Calculated properties

r2SCAN+U predicts that Ca4Ni11FeO16 (calcium nickel iron oxide) (space group R-3m, no. 166) has a density of 5.70 g/cm³ and an energy above competing phases of 70 meV/atom.

r2SCAN+rVV10 predicts that Bi4Cu4O4S5 (space group I4/mmm, no. 139) has a density of 7.66 g/cm³, an energy above competing phases of 58 meV/atom, a cohesive energy of 3.87 eV/atom and a states at Fermi level of 0.34 per eV per atom.

r2SCAN+rVV10 gives silver niobate (AgNbO3) (space group P4mm, no. 99) a density of 6.65 g/cm³, an energy above competing phases of 27 meV/atom and a cohesive energy of 5.79 eV/atom. In experiments on AgNbO3 (perovskite type), the density is 6.782 g/cm³ (X-ray cell volume).

r2SCAN+rVV10 predicts that OsIr3 (space group Pm-3m) has a density of 22.69 g/cm³, a cohesive energy of 7.82 eV/atom and a states at Fermi level of 0.787 per eV per atom.

r2SCAN predicts that Mg3(SO4)2(SeO4) (space group Pnma) has a density of 3.21 g/cm³, an energy above competing phases of 10 meV/atom and a cohesive energy of 4.57 eV/atom.

r2SCAN+rVV10 gives KGe4Nb16Te16 (space group P4/m) a density of 6.00 g/cm³, an energy above competing phases of 2 meV/atom, a cohesive energy of 5.09 eV/atom and a states at Fermi level of 0.11 per eV per atom.

r2SCAN predicts that B1 silver(I) fluoride has a density of 7.07 g/cm³, an energy above competing phases of 20 meV/atom and a cohesive energy of 3.01 eV/atom. In the lab, it shows a density of 7.076 g/cm³ (rock salt (B1)) and a cohesive energy of 135.5 kcal/mol (NaCl type).

PBEsol predicts that cubic double perovskite strontium aluminum tantalate has a density of 6.79 g/cm³ and an energy above competing phases of -63 meV/atom.